DFT results

r2SCAN+rVV10 predicts that the reaction Si-H* + MoCl5 → Si-Cl* + MoHCl4 on α-cristobalite SiO<sub>2</sub>(101) with a surface Si-H density of 4.9 nm⁻² (1.63 nm² of surface per supercell) has a Bader charge on the reacting Si atom in the transition state of 3.25 e, a Bader charge on the reacting H atom in the transition state of -0.56 e, a Bader charge on the reacting Mo atom in the transition state of 2.05 e and a Bader charge on the reacting Cl atom in the transition state of -0.59 e.